First-principles data

According to HSE06 + Boltzmann transport with a constant mean free path, V2IrB2 (Pnnm) (r2SCAN structure, axes c < a < b) (remark: the same calculation in r2SCAN missed its lab check; a component's sign depends on the scattering that is assumed; so anisotropic that a polycrystal's value can lie far from the mean) has a 295 K ordinary Hall coeff. (low field, B along a, − for electrons, + for holes) of -1.98 ×10⁻¹⁰ m³/C, an ordinary low-field Hall coefficient RH for B ∥ b at 295 K (negative for electrons) of -0.511 ×10⁻¹⁰ m³/C, an ordinary Hall coefficient R0 in the low-field limit (T = 295 K, H ∥ c, negative for electrons) of -0.006 ×10⁻¹⁰ m³/C and an ordinary Hall coefficient R0 in the weak-field limit at 295 K, averaged over directions (negative for electron-like carriers) of -0.833 ×10⁻¹⁰ m³/C.

According to RPBE//rev-vdW-DF2, MoHF5* + H* → MoF5* + H2* on Mo(110) (remark: only an estimate, as no saddle converged) has an activation energy relative to the separately adsorbed reactants of 1.22 eV.

At the B2GP-PLYP-D3(BJ)//ωB97X-D3(BJ) level, the gas-phase dissociative electron attachment e⁻ + RuCpCl → RuCl⁻ + Cp (remark: not checked against measurements) shows a thermodynamic threshold energy at 0 K of 3.37 eV.

At the ωB97M-V//ωB97X-D3(BJ) (ωB97X-V for some structures) level, the gas-phase oxidative addition MoCp(CO)(NO) + SiH2Cl2 → Mo(SiH2Cl)CpCl(CO)(NO) (remark: this method missed its lab check on activation energies) shows an enthalpic barrier at 298 K from infinitely separated reactants along the singlet reaction path of -64.7 kJ mol⁻¹.

At the HSE06 level, an O vacancy with added 2 H near the interface of nitrided SiO2 on the polar faces of 4H-SiC (0.9 Å into the amorphous SiO2 from interface 1, the Si face, (0001), of 4H-SiC against nitrided SiO2) (remark: one site in one model; the passivant doesn't stay bonded at the defect) shows a M_tot (spin) for charge state +3 of 1 Bohr magnetons and a max. Hirshfeld spin per atom (Si, q = +3) of 0.26 Bohr magnetons.

At the LAK + Boltzmann transport with a constant relaxation time level, the lanthanum ruthenium phosphide LaRu4P12 (Im-3) (r2SCAN-relaxed structure) (remark: the same calculation in r2SCAN missed its lab check on Hall coefficients for a constant mean free path) shows an ordinary RH (295 K, B → 0) of 1.59 ×10⁻¹⁰ m³/C.

At the RPBE on rescaled rev-vdW-DF2 geometries level, subsurface interstitial C under the Ru/Si-terminated CsCl-type RuSi(110) surface (most stable subsurface site within 2.15 Å of the surface, 1.4 C per nm²) (remark: the same calculation in rev-vdW-DF2 missed its lab check on pure metals) shows a ΔE_abs of C vs. gas-phase CH4 − 2 H2 (negative = exothermic) of 3.62 eV and an energy relative to adsorbed C of 0.93 eV.

According to HSE06-D3(BJ)//r²SCAN+rVV10, the reaction BuSH → SBu* + H* (by S-H scission, opening one of the surface's Si-O bonds; BuSH = butanethiol) on NH2-functionalized α-cristobalite SiO2(101) (4.9 groups nm⁻²) (lateral cell area: 1.63 nm²) (remark: r2SCAN+rVV10 missed its lab check on barriers; the slab has a lower form; the surface is metastable, as it has a lower form) has an activation barrier from the adsorbed state of 1.91 eV and a saddle-point energy relative to the isolated reactants of 1.19 eV.

At the rev-vdW-DF2//PBE0-D3(BJ) level, the gas-phase reaction EtCpH → cyclo[C(CH2)CH2CHCHCH] + CH3 (EtCpH: 1-ethylcyclopentadiene) shows a ΔH_rxn at 298 K of 275.8 kJ mol⁻¹.

At the HSE06 (relaxed in HSE06) level, interstitial O in amorphous In-Ga-Zn-O with an In:Ga:Zn atomic ratio of 3:2:1 (at a site where it rests at charge 0 as a peroxide ion, with O bonded to Ga at 1.97 Å, Ga at 2.02 Å, Zn at 2.15 Å, and O bonded to In at 2.18 Å, Zn at 2.24 Å) (remark: a learned potential made the glass; not checked against measurements, and a related check on crystals missed; the RPA puts such levels lower in energy; one site in one model) shows a (0/2-) defect level below the bottom of the conduction band of 0.73 eV.

According to ωB97X-D3(BJ), the gas-phase reaction MoCp2 + HOSiH2OSiH2OH → MoH(OSiH2OSiH2OH)Cp2 (second reactant: a molecular model of a pair of neighbouring silanols; surface modeled: silica) has a Hirshfeld charge of Mo in the first reactant of 0.36 e, a separation between the H and O atoms of the second reactant's reacting bond of 0.97 Å and a Mayer's bond order for the reacting hydrogen-oxygen bond in the second-listed reactant of 0.93.

At the HSE06 on r²SCAN+rVV10 geometries level, Sc-substituted m-phase ZrO2 (P21/c) with a Sc cation fraction of 6.25% and a compensating O-vacancy fraction of 1.56% (Zr30Sc2O63 SQS supercell, one configuration, matched to the polar phase's (001) plane at -1% biaxial strain, own lowest-energy orientation) (remark: not checked against measurements) shows a highest occupied level relative to that of the polar Pca2_1 film, aligned at the anions of -0.12 eV and a conduction-band-minimum shift from the polar Pca21 film's value, anion-aligned of 0.00 eV.

At the ωB97X-D3(BJ) level, gaseous GaH(OtBu)⁻ (singlet, anion of: (tert-butoxo)hydridogallium) shows a Hirshfeld atomic charge of Ga of -0.20 e, a Hirshfeld charge on the terminal H atom bonded to the central Ga of -0.26 e and a t-butoxide ligand charge (Hirshfeld) of -0.54 e.

According to RPBE, the fcc Rh(111) / 7 atomic planes of Ta-terminated rock-salt TaN(111) / fcc Cu(111) junction (written from the bottom layer up, lattice-matched with 12:9:13 surface cells, strains up to 1.2%, close-packed rows misoriented by 30° at the lower interface and 14° at the upper) (remark: the same calculation in r2SCAN missed its lab check; an idealized interface; a layer is distorted or partly rebuilt; a lower structure may exist) has an adhesion energy Wad between the bottom Rh and the TaN film of 5.10 J m⁻² and an interfacial adhesion energy of the top Cu on TaN of 3.28 J m⁻².

According to LDA, Al,Ga-codoped polar orthorhombic (Pca2_1) Hf0.5Zr0.5O2 with Al on 3.12% and Ga on 3.12% of the cation sites and compensating vacancies on 1.56% of the O sites (unstressed, one Hf15Zr15AlGaO63 SQS, +P to −P along the lowest unconstrained path located, 32 f.u. switched) (remark: not checked against measurements) has a ΔEsw (switching barrier) of 32.1 meV per formula unit.

At the r²SCAN+rVV10//rev-vdW-DF2 level, breakdown of CH3C already adsorbed on rhodium (111) into CH3* and adsorbed C (remark: the same calculation in rev-vdW-DF2 missed its lab check; the slab's lower magnetic state isn't used) shows an Ea from the adsorbed reactant of 1.66 eV.